Computed values

Formula & Space group & Method & Result \\
\hline
YScRuIn & P4mm, no. 99 & r2SCAN & nearest neighbours (Sc–Ru) 2.77 Å; nearest neighbours (Y–Ru) 2.97 Å; nearest neighbours (Sc–In) 3.09 Å \\
NdYCl₃ & C2/m, no. 12 & r2SCAN+rVV10 & nearest neighbours (Y–Cl) 2.74 Å; nearest neighbours (Nd–Cl) 2.78 Å \\
C₆H₄N₆ & P2₁/c, no. 14 & r2SCAN+rVV10 & nearest neighbours (C–H) 1.08 Å; nearest neighbours (N–N) 1.13 Å; nearest neighbours (C–C) 1.39 Å \\
Na₂TlYCl₆ & R3̄, no. 148 & r2SCAN+rVV10 & nearest neighbours (Y–Cl) 2.64 Å; nearest neighbours (Na–Cl) 2.73 Å; nearest neighbours (Tl–Cl) 3.15 Å \\
CsCdBi & P4/nmm, no. 129 & r2SCAN+rVV10 & nearest neighbours (Cd–Bi) 3.05 Å; nearest neighbours (Cs–Bi) 3.82 Å \\
C₁₂H₁₃N₅O₅ & P2₁, no. 4 & r2SCAN+rVV10 & nearest neighbours (H–O) 0.97 Å; nearest neighbours (H–N) 1.01 Å; nearest neighbours (C–H) 1.08 Å; nearest neighbours (C–O) 1.27 Å; nearest neighbours (C–N) 1.31 Å; nearest neighbours (C–C) 1.39 Å \\
CrNi6Ga & P4/mmm & r2SCAN & nearest neighbours (Cr–Ni) 2.48 Å; nearest neighbours (Ni–Ni) 2.48 Å; nearest neighbours (Ni–Ga) 2.50 Å \\
Tl2Ti2O7 & C2/m & r2SCAN & nearest neighbours (Ti–O) 1.81 Å; nearest neighbours (Tl–O) 2.20 Å \\
LaScZn₂ & Fm3̄m, no. 225 & r2SCAN & nearest neighbours (La–Zn) 3.09 Å; nearest neighbours (Sc–Zn) 3.09 Å \\
NdCo₉Ga₄ & I4/mcm, no. 140 & r2SCAN & nearest neighbours (Co–Co) 2.34 Å; nearest neighbours (Co–Ga) 2.41 Å; nearest neighbours (Nd–Ga) 3.27 Å \\
HfNb₃Zn₈ & P3m1, no. 156 & r2SCAN & nearest neighbours (Zn–Zn) 2.45 Å; nearest neighbours (Nb–Zn) 2.91 Å; nearest neighbours (Nb–Nb) 2.92 Å; nearest neighbours (Hf–Zn) 2.95 Å \\
AgSi₂₃ & Pm3̄n, no. 223 & r2SCAN & nearest neighbours (Si–Si) 2.36 Å; nearest neighbours (Ag–Si) 3.23 Å \\
Ni15AlSn4 & P4/mmm & r2SCAN & nearest neighbours (Ni–Al) 2.48 Å; nearest neighbours (Ni–Ni) 2.48 Å; nearest neighbours (Ni–Sn) 2.59 Å \\
Ba2Au3SnSb4 & P-4m2 & r2SCAN+rVV10 & nearest neighbours (Au–Sb) 2.74 Å; nearest neighbours (Sn–Sb) 2.90 Å; nearest neighbours (Ba–Sb) 3.65 Å \\
BaPdSn₂ & R3̄m, no. 166 & r2SCAN & nearest neighbours (Pd–Sn) 2.78 Å; nearest neighbours (Ba–Sn) 3.52 Å \\
C26H32N6NiO8 & P-1 & r2SCAN+rVV10 & nearest neighbours (H–O) 0.98 Å; nearest neighbours (N–H) 1.02 Å; nearest neighbours (H–C) 1.08 Å; nearest neighbours (N–O) 1.23 Å; nearest neighbours (C–C) 1.39 Å; nearest neighbours (Ni–O) 2.04 Å \\
Fr₂Li₃GaO₄ & Ibam, no. 72 & r2SCAN & nearest neighbours (Ga–O) 1.88 Å; nearest neighbours (Li–O) 2.00 Å; nearest neighbours (Fr–O) 3.29 Å \\
RaAu₂(SO₄)₄ & C2/m, no. 12 & r2SCAN & nearest neighbours (S–O) 1.44 Å; nearest neighbours (Au–O) 2.00 Å; nearest neighbours (Ra–O) 2.80 Å \\
Zr6IrGa2 & P-62m & r2SCAN & nearest neighbours (Zr–Ir) 2.67 Å; nearest neighbours (Zr–Ga) 2.95 Å \\
La₆IrPd₂ & P2₁/c, no. 14 & r2SCAN & nearest neighbours (La–Ir) 2.79 Å; nearest neighbours (La–Pd) 2.97 Å \\
YbCN3H3 & P63/m & r2SCAN & nearest neighbours (N–H) 1.02 Å; nearest neighbours (C–N) 1.36 Å; nearest neighbours (Yb–N) 2.49 Å \\
KTlTe & Pnma, no. 62 & r2SCAN+rVV10 & nearest neighbours (Tl–Te) 3.21 Å; nearest neighbours (K–Te) 3.57 Å \\
Y₅Ru₄Pd & P4/mmm, no. 123 & r2SCAN & nearest neighbours (Y–Ru) 2.89 Å; nearest neighbours (Y–Pd) 3.01 Å \\
K2Zr3OF12 & R-3m & r2SCAN & nearest neighbours (Zr–F) 1.98 Å; nearest neighbours (Zr–O) 2.06 Å; nearest neighbours (K–F) 2.67 Å \\
Co2Pt & I4/mmm & r2SCAN & nearest neighbours (Co–Co) 2.44 Å; nearest neighbours (Co–Pt) 2.65 Å \\
Sr₃US₇ & Imm2, no. 44 & r2SCAN+rVV10 & nearest neighbours (S–S) 2.09 Å; nearest neighbours (U–S) 2.72 Å; nearest neighbours (Sr–S) 3.02 Å \\
K₇OI₄ & C2/m, no. 12 & r2SCAN+rVV10 & nearest neighbours (K–O) 2.55 Å; nearest neighbours (K–I) 3.44 Å \\
PdPtSn₄ & P4/mmm, no. 123 & r2SCAN & nearest neighbours (Pd–Sn) 2.80 Å; nearest neighbours (Pt–Sn) 2.81 Å \\
ZrIrSn & P6̄2c, no. 190 & r2SCAN & nearest neighbours (Ir–Sn) 2.71 Å; nearest neighbours (Zr–Ir) 2.84 Å \\
caesium hydrogen monofluorophosphate (CsHPO₃F) & P1̄, no. 2 & r2SCAN & nearest neighbours (H–O) 1.02 Å; nearest neighbours (P–O) 1.48 Å; nearest neighbours (P–F) 1.59 Å; nearest neighbours (Cs–O) 3.04 Å \\
TlInH & P1, no. 1 & r2SCAN+rVV10 & nearest neighbours (H–H) 0.75 Å; nearest neighbours (In–In) 3.15 Å; nearest neighbours (Tl–In) 3.30 Å \\
LiTlTeSe3 & Cmcm & r2SCAN+rVV10 & nearest neighbours (Li–Se) 2.52 Å; nearest neighbours (Te–Se) 2.81 Å; nearest neighbours (Tl–Se) 3.19 Å \\